## thermal ALD of NiSi on Ni/Si-terminated NiSi(111) from Ni(dmap)2, then Si2Cl6, then H2, doses: 10 Pa for 2 s then 100 Pa for 10 s then 100 Pa for 10 s, with 5 s purges, dmap: 1-dimethylamino-2-propoxide
a mean-field microkinetic model on optB88-vdW//rev-vdW-DF2 (worse than guessing on published processes) results
remark: this model missed its lab check; the precursor already loosens a ligand as it lands; the model has no sink for the precursor's carbon, so any that stays limits growth; saturation is unsure, as dense layers rebuild the surface; no growth of NiSi, with solid SiO2 favoured; that may be false, as this functional puts deposition too far uphill
net Ni gain per ALD cycle at a substrate temperature of 100 °C: 0.00 atoms/nm²
net Si gain per ALD cycle at a substrate temperature of 100 °C: 0.00 atoms/nm²